Simulation summary

Q: What does B3LYP-D4/C-PCM with 12 explicit outer waters give for Ni(NH3)2(OH)(H2O)3⁺ (aq) (S = 1 state in an octahedral environment)?
A: The average Ni–NH3 bond length is 2.107 angstrom, the mean Ni–O(hydroxido) bond length is 2.070 angstrom, the mean Ni–O(H2O) bond length is 2.162 angstrom, the nHB donated to outer-shell waters is 6 and the number of HOH···solute hydrogen bonds from the outer waters is 4.